Within r²SCAN+rVV10, F$_{20}$O$_{4}$SiTe$_{4}$ in No. 82 is found to have a ρ$_{calc}$ of 3.59 g/cm^3, a decomposition energy ΔE$_{d}$ (compound minus competing phases) of 29 meV per atom and a cohesion energy of 3.69 eV atom⁻¹.
CaAgGe in Pnma was studied in DFT (r2SCAN), where its ρ$_{calc}$ equals 5.67 g/cm^3, its decomposition energy ΔE$_{d}$ (compound minus competing phases) equals 40 meV per atom, its cohesion energy equals 3.44 eV atom⁻¹ and its D(E$_{F}$) equals 0.46 per eV per atom.
Within DFT (PBEsol), Mg4MnRh6P6 in Im-3m is found to have a ρ$_{calc}$ of 6.80 g/cm^3, a decomposition energy ΔE$_{d}$ (compound minus competing phases) of 30 meV per atom and a D(E$_{F}$) of 0.34 per eV per atom.
F$_{7}$GaMg$_{2}$ in No. 136 was studied in DFT (r2SCAN), where its ρ$_{calc}$ equals 3.70 g/cm^3, its decomposition energy ΔE$_{d}$ (compound minus competing phases) equals 26 meV per atom and its cohesion energy equals 4.68 eV atom⁻¹.
Within r²SCAN+rVV10, BrC$_{9}$ClMg$_{10}$N$_{18}$ in No. 164 is found to have a ρ$_{calc}$ of 2.61 g/cm^3, a decomposition energy ΔE$_{d}$ (compound minus competing phases) of 22 meV per atom and a cohesion energy of 5.39 eV atom⁻¹.
IrLa$_{2}$ in No. 139 (ISPIN = 1) was studied in r²SCAN+rVV10, where its ρ$_{calc}$ equals 8.68 g/cm^3, its cohesion energy equals 5.82 eV atom⁻¹ and its D(E$_{F}$) equals 1.041 per eV per atom.
Within DFT (r2SCAN), O$_{2}$V(M1) in No. 14 is found to have a ρ$_{calc}$ of 4.72 g/cm^3, a decomposition energy ΔE$_{d}$ (compound minus competing phases) of 15 meV per atom and a cohesion energy of 6.07 eV atom⁻¹. As measured, it has a density of 4.65 g/cm³ and a cohesive energy of 5.9241 eV per atom (monoclinic, 0 K).
Within r²SCAN+rVV10, B2 RuAl in Pm-3m is found to have a ρ$_{calc}$ of 8.07 g/cm^3, a cohesion energy of 5.91 eV atom⁻¹ and a D(E$_{F}$) of 0.764 per eV per atom. In experiments on it, the density is 7.87 g/cm³ (CsCl type (B2), theoretical density).
Within DFT (r2SCAN), CuPt$_{4}$ in No. 87 is found to have a ρ$_{calc}$ of 19.16 g/cm^3, a decomposition energy ΔE$_{d}$ (compound minus competing phases) of 32 meV per atom, a cohesion energy of 5.41 eV atom⁻¹ and a D(E$_{F}$) of 1.30 per eV per atom.
Within DFT (r2SCAN), Ga$_{2}$Y$_{3}$ in No. 127 is found to have a ρ$_{calc}$ of 5.31 g/cm^3, a decomposition energy ΔE$_{d}$ (compound minus competing phases) of 30 meV per atom, a cohesion energy of 4.23 eV atom⁻¹ and a D(E$_{F}$) of 0.77 per eV per atom.
Within r²SCAN+rVV10, MgInSbTe in I212121 is found to have a ρ$_{calc}$ of 4.69 g/cm^3, a decomposition energy ΔE$_{d}$ (compound minus competing phases) of 116 meV per atom and a cohesion energy of 2.94 eV atom⁻¹.
Within r²SCAN+rVV10, CLa$_{32}$Te$_{23}$ in No. 82 is found to have a ρ$_{calc}$ of 7.03 g/cm^3, a decomposition energy ΔE$_{d}$ (compound minus competing phases) of 50 meV per atom, a cohesion energy of 5.06 eV atom⁻¹ and a D(E$_{F}$) of 0.41 per eV per atom.
Ga$_{7}$O$_{28}$RhTi$_{8}$ in No. 1 was studied in DFT (r2SCAN), where its ρ$_{calc}$ equals 4.25 g/cm^3, its decomposition energy ΔE$_{d}$ (compound minus competing phases) equals 132 meV per atom and its cohesion energy equals 5.80 eV atom⁻¹.
Within DFT (r2SCAN), OPr in No. 225 is found to have a ρ$_{calc}$ of 7.95 g/cm^3, a decomposition energy ΔE$_{d}$ (compound minus competing phases) of 52 meV per atom and a D(E$_{F}$) of 0.39 per eV per atom.
Ga$_{3}$O$_{6}$Sc in No. 8 was studied in DFT (r2SCAN), where its ρ$_{calc}$ equals 5.20 g/cm^3, its decomposition energy ΔE$_{d}$ (compound minus competing phases) equals 17 meV per atom and its cohesion energy equals 5.44 eV atom⁻¹.
Within DFT (r2SCAN), C$_{2}$CuTi$_{3}$ MAX phase is found to have a ρ$_{calc}$ of 5.32 g/cm^3, a decomposition energy ΔE$_{d}$ (compound minus competing phases) of 94 meV per atom, a cohesion energy of 6.19 eV atom⁻¹ and a D(E$_{F}$) of 0.62 per eV per atom.
Within DFT (r2SCAN), PdRuSc$_{2}$ in No. 51 is found to have a ρ$_{calc}$ of 7.28 g/cm^3, a decomposition energy ΔE$_{d}$ (compound minus competing phases) of 30 meV per atom, a cohesion energy of 5.43 eV atom⁻¹ and a D(E$_{F}$) of 0.31 per eV per atom.
GeOSrVZr in No. 129 was studied in DFT (r2SCAN), where its ρ$_{calc}$ equals 6.16 g/cm^3, its decomposition energy ΔE$_{d}$ (compound minus competing phases) equals 144 meV per atom, its cohesion energy equals 5.27 eV atom⁻¹ and its D(E$_{F}$) equals 0.64 per eV per atom.
Within DFT (r2SCAN), Al$_{2}$B$_{6}$Ni$_{20}$V in No. 225 is found to have a ρ$_{calc}$ of 7.98 g/cm^3, a decomposition energy ΔE$_{d}$ (compound minus competing phases) of -8 meV per atom, a cohesion energy of 5.27 eV atom⁻¹ and a D(E$_{F}$) of 0.50 per eV per atom.
LaPdSe in P4/nmm was studied in DFT (r2SCAN), where its ρ$_{calc}$ equals 7.32 g/cm^3, its decomposition energy ΔE$_{d}$ (compound minus competing phases) equals 190 meV per atom, its cohesion energy equals 5.00 eV atom⁻¹ and its D(E$_{F}$) equals 0.21 per eV per atom.
La7Mn5Os4O24 in P1 was studied in DFT (r2SCAN), where its ρ$_{calc}$ equals 7.90 g/cm^3, its decomposition energy ΔE$_{d}$ (compound minus competing phases) equals 135 meV per atom and its cohesion energy equals 6.11 eV atom⁻¹.
CN$_{4}$Sc$_{3}$ThTi in No. 12 was studied in DFT (r2SCAN), where its ρ$_{calc}$ equals 6.33 g/cm^3, its cohesion energy equals 6.64 eV atom⁻¹ and its D(E$_{F}$) equals 0.151 per eV per atom.
Cd2GeI6 in P-3m1 was studied in r²SCAN+D4, where its ρ$_{calc}$ equals 5.34 g/cm^3 and its decomposition energy ΔE$_{d}$ (compound minus competing phases) equals 0 meV per atom.
ClF$_{5}$Sn$_{2}$ in No. 1 was studied in optB86b-vdW, where its ρ$_{calc}$ equals 4.40 g/cm^3 and its decomposition energy ΔE$_{d}$ (compound minus competing phases) equals 13 meV per atom.